Calculated properties

* RhAl (CsCl prototype), Σ5 (310)[001] symmetric tilt GB, Mg on Al site, one solute atom per 0.84 nm²: RPBE (remark: not checked against measurements) Δ(2γ_int) per solute atom in the Rice-Wang model, solute at its most stable site on either fracture surface (negative = embrittling) -0.18 eV
* Ca at the Mo Σ3 (111) symmetric tilt GB with [1-10] tilt axis (bcc), one solute atom per 0.69 nm²: r²SCAN (remark: only its sign was checked against measurements) Δ(2γ_int) per solute atom in the Rice-Wang model, solute at its most stable site on either fracture surface (negative = embrittling) -3.25 eV, solute-induced change in work of separation, with the solute at its most stable site on either fracture surface -0.76 J m-2